DFT results

- tetragonal Tc2Al (I4/mmm): r2SCAN, from the optical spectrum ωp,intra 4.95 eV